Computed values

Task: estimate the r2SCAN+rVV10 result for a nanosheet of BiSb3Se4Te2.
Answer: EA 4.8 eV

Task: estimate the r²SCAN result for ordered Ta0.5Nb0.5O2 in Pmmm, orthorhombic (under uniaxial strain of +2.4% in the [010] direction) (remark: doubtful).
Answer: E(ε) − E(0) 9.713 meV per atom

Q: What does PBE give for Co3GePdSi3 in R3, rhombohedral (-1% (0001) biaxial strain)?
A: The strain component in the direction normal to (0001) is 0.888 %.

Task: estimate the PBEsol result for half-Heusler NiSbTm.
Answer: enthalpy of formation -0.8 eV per atom

Task: estimate the WC result for ordered CuAl0.5Ga0.5O2 in P-3m1, trigonal.
Answer: conduction-band effective mass 0.55 mₑ

Task: estimate the PBEsol result for ordered GaP0.75Sb0.25 in Cm, monoclinic (remark: without LO-TO splitting).
Answer: highest-frequency Γ mode without LO–TO splitting 371 cm^-1

Task: estimate the PET-OMat-S (machine-learned potential) result for Bi3In5 in I4/mcm, tetragonal (pressure: 4 GPa).
Answer: volume per atom 28 A^3/atom

As measured, GaInO3 (C2/m) has a band gap of 3.3 eV (β-Ga2O3 type, approximate).
Task: estimate the PBEsol result for beta-GaInO3.
Answer: calculated smallest valence-to-conduction band gap at the same k-point 1.659 eV

Task: estimate the r2SCAN+rVV10 result for HfPtS2Se2 in P-3m1, trigonal.
Answer: calculated energy gap 0.7 eV

Task: estimate the PBEsol result for CaPbZr2O6 in P4/mmm (remark: doubtful).
Answer: hole effective mass (harmonic mean over directions) 1.797 mₑ

Q: What does LDA give for ordered MoS0.25Se1.5Te0.25 in Pm, monoclinic (under uniaxial strain of +4.5% in the [010] direction)?
A: The E(ε) − E(0) is 19.56 meV per atom and the stress along the uniaxial loading direction (positive for tension) is 6.647 GPa.

Task: estimate the PET-OMat-S (machine-learned potential) result for PtNiSi3 in P3m1.
Answer: lowest optical phonon frequency at Γ (imaginary shown as negative) -29.89 cm^-1

Q: What does PBE+rVV10L give for O2PbSn in Cmc21, orthorhombic?
A: The hole effective mass (harmonic mean over directions) is 1.552 mₑ.

Task: estimate the PBEsol result for Ge2Ni6P in P-62m, hexagonal (-1% (0001) biaxial strain).
Answer: strain component in the direction normal to (0001) 1.713 %

Q: What does PET-OMat-S (machine-learned potential) give for Br3Mg2PbSb in P4/mmm, tetragonal?
A: The C44 is 12.53 GPa.

Task: estimate the PBEsol result for GeSc2Se2Te2 in I-4m2, tetragonal (ε_biax = +2% in the (001) plane, all other strains zero).
Answer: conduction-band effective mass 0.47 mₑ